Calculated properties

According to one-shot HSE06 on r2SCAN+rVV10 orbitals and geometries, the 6-cation-layer rutile (P42/mnm) GeO2(101) slab in vacuum (2×1 supercell, on each face 1 × (3 O → 2 N) per 46 Å²) (remark: not checked against measurements) has a surface energy σ (mean of both faces, relative to the crystal and free NH3 and H2O at 0 K) of 2.14 J/m2, an energy relative to the bulk rutile (P42/mnm) phase and free NH3 and H2O at 0 K of 516.0 meV per cation, an energy of the substituted film plus released H2O minus that of the bare film plus consumed NH3, per 3 O replaced by 2 N of 1.560 eV and a change in ionization potential relative to the bare film (from the bulk VBM, averaged over both surfaces) of 0.47 eV.
According to CCSD(T)//ωB97X-D3(BJ), the gas-phase dissociative electron attachment e⁻ + AsMe2(tBu) → AsMe(tBu) + CH3⁻ (remark: not checked against measurements) has a thermodynamic threshold energy at 0 K of 2.70 eV.
At the HSE06 ΔSCF on r2SCAN+rVV10 geometries level, a surface O atom (bonded to 3 Al, and to Ti of the adsorbate; 2.6 Å below the adsorbate-free surface's top heavy atom; one of 3 alike) beside the adsorbed product of the step O-H* + Ti(OiPr)4 → O-Ti(OiPr)3* + iPrOH on chlorinated α-Al2O3 (0001), terminal Cl at 5.1 nm⁻², bridging OH at 5.1 nm⁻² (areal coverage of 0.73 per square nanometer) (remark: its lab check passed, but had no case like this; the product may have lower forms) shows a binding energy Eb of the oxygen 1s level with respect to the vacuum level of the surface without adsorbates (calibrated to one measured line) of 538.38 eV and a XPS chemical shift of O 1s from the substrate component of 0.31 eV.
According to HSE06, the H–vacancy complex (H_i–V_O) in monoclinic hafnium oxide (O site, CN = 4 (Hf), d_avg = 2.20 Å, M = 1 μB (q = 0), 0 μB (q = -1), metastable at q = 0) (remark: one charge is never the lowest (negative U); one vibration describes it poorly; such values missed their lab check) has a mean number of phonons emitted (Huang–Rhys factor) on relaxing in charge state 0 from the charge -1 geometry of 32, an effective phonon energy ħΩ in charge state 0, along the 0/-1 configuration coordinate of 48 meV, a mean number of phonons emitted (Huang–Rhys factor) on relaxing in charge state -1 from the charge 0 geometry of 25 and an effective phonon energy ħΩ in charge state -1, along the 0/-1 configuration coordinate of 42 meV.
At the rev-vdW-DF2 level, the reaction CH2C* → CHC* + H* on Al-terminated Ni2Al3(10-11) (remark: this method missed its lab check) shows an Ea from the adsorbed reactant of 1.58 eV.
At the RPBE//rev-vdW-DF2 level, CH3OH(ads) → CH3O(ads) + H(ads) on MeCp-covered Ir(211) (1.6 MeCp/nm²) (A = 1.82 nm²) (remark: not checked against measurements) shows a reaction energy E_rxn, non-interacting separate adsorbates of -0.68 eV.
According to HSE06, substitutional Ag on the Cd site (AgCd) in cadmium telluride (CdTe) (spin state with total moment 1 μB for defect charge 0 and 0 μB for defect charge -1) (remark: such barriers missed their lab check, and real ones can be far lower) has a Marcus-theory energy barrier to hole capture, initial charge -1 of 0.02 eV.
According to r2SCAN+rVV10//rev-vdW-DF2, the reaction CH2C(CH2)NC* → CH2CCH2* + CN* on Ni-terminated δ-Ni2Si(100) (axes b < a < c) precovered with 8.6 SiCl per nm² (1.05 nm² cell) (remark: the same calculation in rev-vdW-DF2 missed its lab check on clean surfaces' barriers; the layer has a lower arrangement that the search missed; the layer rearranges into a higher form than its reference, and a lower one may exist) has an Ea from the adsorbed reactant of 1.62 eV.
According to PBEsol, the band of the torsion of CH3 bonded to C (one mode per cell) at the reacting site after the step O-HfCl3* + tBuOH → O-HfCl2(OtBu)* + HCl (earlier: HfCl4 binds at O-H and loses Cl as HCl) on alpha-cristobalite SiO2 (101) surface carrying 4.9 × 10¹⁴ single silanols/cm² (simulation cell of 1.6 nm²) (remark: not checked against measurements; the product may have lower forms) has an infrared intensity per cell for polarization perpendicular to the surface of 0.1 km/mol.
At the PBEsol level, Sr- and Nb-codoped o-Hf0.5Zr0.5O2 (Pca2₁), Sr at 6.25% and Nb at 12.5% of the cation sublattice (at zero stress, single quasirandom Hf13Zr13Nb4Sr2O64 supercell without domain walls, tensor axes: 1 long axis, 3 along P (P = 0 in fluorite)) (remark: not checked against measurements) shows a piezoelectric coefficient e33 of -1.18 C/m², a piezoelectric coefficient e31 of -2.02 C/m², a piezoelectric coefficient e32 of -2.01 C/m², a piezoelectric coefficient e15 of -0.14 C/m² and a piezoelectric coefficient e24 of 1.04 C/m².
At the CCSD(T)//ωB97X-D3(BJ) level, the ligand redistribution RuOF4(g) + GeH4(g) → RuH(O)F3(g) + GeH3F(g) (remark: not checked against measurements; a species has a lower, rearranged form) shows a ΔH of reaction at 298 K of -93.6 kJ mol⁻¹.
According to harmonic transition-state theory on optB88-vdW//rev-vdW-DF2, the reaction Ni(acac)2* → Ni(CH3C(O)CC(CH3)O)(acac)* + H* on Al/Ni-terminated NiAl(110) precovered with 3.0 C2H5 per nm² (1.64 nm² cell, acac: acetylacetonate) (remark: the same calculation in rev-vdW-DF2 missed its lab check on clean surfaces' barriers; may be too fast, as any rise to the separated fragments isn't counted) has a 200 °C forward rate constant, log10(k/s⁻¹) of -9.6, a 300 °C forward rate constant, log10(k/s⁻¹) of -6.0 and a 400 °C forward rate constant, log10(k/s⁻¹) of -3.4.
According to rev-vdW-DF2, the band of the symmetric C-H stretch of CH3 bonded to O (one mode per cell) at the reacting site before the step OMe* → H2C=O* + H* (earlier: OMe is adsorbed alone) on bare Mo(110) (1.1 nm² cell) (remark: such values missed their lab check in r2SCAN+rVV10) has a ν̃_harm of 2925 1/cm.
According to DD-RSH-CAM, Bi on Al's site in InAlP2 [P-4m2] (remark: spin-orbit coupling matters here, and is left out) has a (2+/+) defect level above the top of the valence band of 0.51 eV, a (2+/+) defect level below the bottom of the conduction band of 1.87 eV, a (+/0) defect level above the top of the valence band of 1.02 eV and a (+/0) defect level below the bottom of the conduction band of 1.36 eV.
According to RPBE, an individual Co adatom on Au(111) at +3% (tensile) in-plane biaxial strain (remark: not checked against measurements) has a lowest hopping diffusion barrier of 0.071 eV and a surface exchange barrier of 0.167 eV.
At the HSE06//r2SCAN+rVV10 level, the reaction O(surface) + 2 HF(g) → 2 F(surface) + H2O(g) on initially bare monoclinic WO3(001), after replacing 3.7 O per nm² by 2 F each (1.08 nm² cell) (remark: not checked against measurements; a rebuilt layer, which a real surface needn't reach) shows an avg. reaction energy, zero to current coverage of -0.55 eV and a mean energy change of the reaction on going from 2.8 nm⁻² to this coverage of -0.64 eV.
According to HSE06, the vacancy–Al complex (VGa–AlGa) in gallium nitride (GaN) (spin state with total moment 3 μB for defect charge 0 and 2 μB for defect charge -1) (remark: the spin is unsure; such values missed their lab check) has a relaxation energy in charge state 0, from the equilibrium geometry of charge state -1 of 0.49 eV, a mean number of phonons emitted (Huang–Rhys factor) on relaxing in charge state 0 from the charge -1 geometry of 12, an effective phonon energy ħΩ in charge state 0, along the 0/-1 configuration coordinate of 34 meV, a relaxation energy in charge state -1, from the equilibrium geometry of charge state 0 of 0.46 eV, a mean number of phonons emitted (Huang–Rhys factor) on relaxing in charge state -1 from the charge 0 geometry of 10 and an effective phonon energy ħΩ in charge state -1, along the 0/-1 configuration coordinate of 37 meV.
According to r2SCAN, an In atom (bonded to 5 O; 3.96 Å from the defect) at interstitial H (charge -1; as a hydroxyl; nearest metals Ga at 2.5 Å, In at 2.7 Å, Ga at 3.1 Å, In at 3.2 Å and Ga at 3.2 Å) in amorphous InGaO_x (In/Ga = 1/2) (remark: such values missed their lab check, which had only other elements; a learned potential made the glass; the structure isn't a minimum in HSE06; metals trap two of the electrons, and in HSE06 such forms are almost never as stable as charge +1; includes a lasting rearrangement of the glass) has a ¹¹⁵In NQCC (C_Q) of 196 MHz and an asymmetry parameter η of the electric field gradient tensor of 0.89.
At the binary-encounter-Bethe (BEB) theory on G0W0 levels//ωB97X-D3(BJ) level, gaseous MgO (name: magnesium monoxide) (remark: not checked against measurements; spin-contaminated) shows a total ionization cross section at an incident electron energy of 50 eV of 4.79 Å², a total ionization cross section at an incident electron energy of 70 eV of 4.83 Å², a total ionization cross section at an incident electron energy of 100 eV of 4.55 Å², a total ionization cross section at an incident electron energy of 200 eV of 3.52 Å², a total ionization cross section at an incident electron energy of 500 eV of 2.05 Å² and a total ionization cross section at an incident electron energy of 1000 eV of 1.24 Å².
According to r2SCAN, Ag substituting for Al at the Σ5 (310)[001] symmetric tilt grain boundary in θ-CuAl2 (solute coverage 1.1 atoms/nm²) (remark: not checked against measurements; may include another fault beside the boundary) has a segregation energy from the same sort of site in bulk CuAl2 (negative if bound) at the most stable site of -0.49 eV.
At the rev-vdW-DF2 level, an ordered monolayer of the phosphonic acid C6H6F9O3P (R-PO(OH)2 → RPO3H* + ½ H2, R = 1H,1H,2H,2H-perfluorohexyl) on bare Ru(0001) (3.17 molecules per nm², 2 per cell) (remark: this kind of calculation missed its lab check; such changes were mostly too negative) shows a work function shift ΔΦ on coating of -0.45 eV.
At the HSE06 ΔSCF on r2SCAN geometries level, an O atom (neighbours In at 2.06 Å (which has 5 O), In at 2.08 Å (5 O), In at 2.36 Å (6 O), In at 2.51 Å (6 O)) in amorphous InZnO_x (In/Zn = 1/1) (quenched structure 5, no defects) (remark: not checked against measurements; a learned potential made the glass) shows an O 1s core-level binding energy shift relative to the O average in the defect-free film of -0.15 eV.
According to HSE06, the vacancy–Ga complex (VO–GaTi) in rutile (titanium dioxide) (charge 0, spin 1/2, about C1 symmetry, nucleus: Ti with 6 O at 1.86 to 2.03 Å, 2.83 Å from the atom with the most spin) (remark: hardly checked against measurements for such a metal; the defect's images may have set the spin's place; much of the isotropic part may be the PAW potential's error; the orbital term is left out, and may be large) has an isotropic part of the ⁴⁷Ti hyperfine tensor of 2.08 MHz.
At the r2SCAN-D4//ωB97X-D3(BJ) level, the encounter complex in the gas-phase protolytic reaction of GeCl2(OH)2 with H2O yielding GeCl(OH)3 and HCl (spin multiplicity 1) (remark: not checked against measurements) shows a H_rel (298 K, separated reactants as zero) of -33.3 kJ mol⁻¹.